formula  method  remark  adatom binding energy relative to the free atom (negative = bound) [eV]
single iridium adatom on gold (111) subjected to 1.5% in-plane biaxial compression  r2SCAN+rVV10  this method missed its lab check on metal adatoms; functionals disagree on its spin  -3.547
a single W adatom on two layers of pseudomorphic Nb on Ta(110)  RPBE  the same calculation in r2SCAN+rVV10 missed its lab check on metal adatoms; the added element's arrangement is assumed  -5.532
In monomer on Al(111)  RPBE  the same calculation in r2SCAN+rVV10 missed its lab check on metal adatoms  -1.915
F monomer on Mg(0001)  r2SCAN+rVV10  not checked against measurements  -5.974
a single P adatom on Ti(0001)  RPBE  not checked against measurements  -5.194
a single V adatom on Si(111), with one F on each top Si atom  r2SCAN+rVV10  this method missed its lab check on metal adatoms; an idealized termination  -2.209
single silver adatom on molybdenum (110) subjected to 3% in-plane biaxial compression  PBEsol  the same calculation in r2SCAN+rVV10 missed its lab check on metal adatoms  -3.049
a single W adatom on Cu(111) with a quarter monolayer of I  RPBE  the same calculation in r2SCAN+rVV10 missed its lab check on metal adatoms; the adatom is metastable, as it's lower once it enters or rearranges the surface; functionals disagree on its spin; the added element's arrangement is assumed  -4.279
one Mn atom adsorbed on the Ir(111) slab with an applied equibiaxial tensile strain of 1.5%  r2SCAN+rVV10  this method missed its lab check on metal adatoms; the program warned about an electronic state  -4.038
Mn monomer on Re(0001)  RPBE  the same calculation in r2SCAN+rVV10 missed its lab check on metal adatoms  -2.905
single nickel adatom on ruthenium (0001) subjected to 1.5% in-plane biaxial compression  r2SCAN+rVV10  this method missed its lab check on metal adatoms  -3.997